{"compound": "bare TiN(100)", "system": "C atom (in C9H17N2Zr; bonded to 3 H and N; one of 4 alike) of the adsorbed product of the step ZrCp(NMe2)3 → Zr(C5H5)(NMe2)2* + NMe2*, coverage 0.86 per nm²", "method": "r2SCAN on r2SCAN+rVV10 geometries", "remark": "the program warned about the relaxation's electronic state; the product may have lower forms", "Bader atomic charge q(C) in the electronic ground state [e]": 0.27, "spread of initial-state C 1s binding-energy shifts over like sites (maximum minus minimum) [eV]": 0.37}
{"compound": "4H-SiC (11-20), clean", "system": "C atom (bonded to 3 H and N; one of 8 alike) of intact adsorbed Hf(NMe2)4, areal coverage of 0.93 per square nanometer", "method": "r2SCAN on r2SCAN+rVV10 geometries", "remark": "partly dissociated, with a bond stretched by over 18%", "Bader atomic charge q(C) in the electronic ground state [e]": 0.32, "Bader charge of C with the core hole (hole charge included) [e]": -0.81, "adsorbate Bader electron gain in the core-hole state (overstates charge transfer)": 0.22, "spread of initial-state C 1s binding-energy shifts over like sites (maximum minus minimum) [eV]": 0.79}
{"compound": "monoclinic ZrO2", "space_group": "P21/c", "system": "C on O's site next to Cl on O's site, charge +3, on the O site with 3 Zr at 2.05 to 2.16 Å, atom: C with 2 O at 1.44 to 1.53 Å and 5 Zr at 2.44 to 2.83 Å, part of the defect", "method": "r²SCAN", "ground-state q_Bader(C) [e]": 0.04}
{"compound": "α-Al2O3", "space_group": "R-3c", "system": "C on O's site next to interstitial Cu, charge -1, atom: C with 4 Al at 1.86 to 1.95 Å and 1 Cu at 1.89 Å, part of the defect", "method": "r²SCAN", "ground-state q_Bader(C) [e]": -2.63}
{"compound": "hexagonal La₂O₃ with a bare (0001) surface", "system": "C atom (bonded to 3 H and Si; one of 2 alike) of intact adsorbed SiMe2(NMe2)2, areal coverage of 0.83 per square nanometer", "method": "r2SCAN on r2SCAN+rVV10 geometries", "Bader atomic charge q(C) in the electronic ground state [e]": -0.66}
{"compound": "α-cristobalite SiO2(101) with 2.4 OSiMe3 and 2.4 OH per nm²", "system": "C atom (in a molecule with no bond to the surface; bonded to 4 C) of intact adsorbed tBuCOOH, coverage 0.61 per nm²", "method": "r2SCAN on r2SCAN+rVV10 geometries", "remark": "one of several forms of this termination; at best metastable, as a reacted form is lower", "Bader atomic charge q(C) in the electronic ground state [e]": 0.07, "Bader charge of C with the core hole (hole charge included) [e]": -1.00, "adsorbate Bader electron gain in the core-hole state (overstates charge transfer)": 0.07}
{"compound": "hydroxyl-terminated wurtzite ZnO(0001) with bridging OH at a surface density of 5.6 nm⁻²", "system": "C atom (in C9H21O3Ti; bonded to H, O and 2 C; C-O 1.41 Å, C-C 1.52 Å; one of 2 alike) of the adsorbed product of the step O-H* + Ti(OiPr)4 → O-Ti(OiPr)3* + iPrOH, areal coverage of 0.92 per square nanometer", "method": "r2SCAN on r2SCAN+rVV10 geometries", "remark": "the slab has an unscreened polarization field; the product may have lower forms", "Bader atomic charge q(C) in the electronic ground state [e]": 0.60, "Bader charge of C with the core hole (hole charge included) [e]": -0.51, "adsorbate Bader electron gain in the core-hole state (overstates charge transfer)": 0.16, "spread of initial-state C 1s binding-energy shifts over like sites (maximum minus minimum) [eV]": 0.24}
{"compound": "monoclinic HfO₂(-111) fluorinated to 18.3 F atoms/nm²", "system": "C atom (bonded to 3 H and N; one of 6 alike) of intact adsorbed SiH(NMe2)3, areal coverage of 0.76 per square nanometer", "method": "r2SCAN on r2SCAN+rVV10 geometries", "remark": "the surface is metastable, as it has a lower form; a bond of the surface opens", "Bader atomic charge q(C) in the electronic ground state [e]": 0.26, "Bader charge of C with the core hole (hole charge included) [e]": -0.81, "adsorbate Bader electron gain in the core-hole state (overstates charge transfer)": 0.08, "spread of initial-state C 1s binding-energy shifts over like sites (maximum minus minimum) [eV]": 0.71}